First-principles data

We ran EV93 on the (001) surface of Pd8GaTe2 (P-1) (12.7 Å film) (remark: doubtful: the cells may differ in a second way, such as a distortion that only some of them made, so their differences needn't come from the stated change) and found that its workfunction is 4.10 eV.

We ran r2SCAN on rhombohedral Cs3GaF6 (#148) and found that its calculated energy gap is 6.99 eV.